## NbSe2Br2 (space group C2/m, #12), freestanding sheet, 2L
HISS+SOC results
E_vac − E_CBM: 3.8 eV

## Zr5AlSn3 (space group P63/mcm), B substituting for Al, 1 in 4
SG4 results
electronic DOS in a window of about ±0.4 eV centered on the Fermi energy: 0.649 states/eV per atom

## Ni3Cu (space group Imm2), (100) surface, 3.7 Å film
PBEsol+DMFT results
long-time d-shell moment in the paramagnet (maximum over sites): 0.690 Bohr magnetons
largest equal-time local magnetic moment of any d shell: 1.030 Bohr magnetons
quasiparticle mass renormalization: 4.222

## Z-phase CrTaN (space group P4/nmm, #129)
PBEsol+DMFT results
long-time d-shell moment in the paramagnet (maximum over sites): 0.103 Bohr magnetons
largest equal-time local magnetic moment of any d shell: 1.873 Bohr magnetons
quasiparticle mass renormalization: 1.190